Formula & Method & Remark & Hopping rate per path for step descent at 25 °C [s⁻¹] & Hopping rate per path for step descent at 100 °C [s⁻¹] & Hopping rate per path for step descent at 250 °C [s⁻¹] & Hopping rate per path for step descent at 400 °C [s⁻¹] \\
\hline
single Co adatom at a close-packed step of Pt(100) & transition-state theory on r2SCAN+rVV10 & this method missed its lab check on barriers & 2e-06 & 0.0097 & 160 & 35000 \\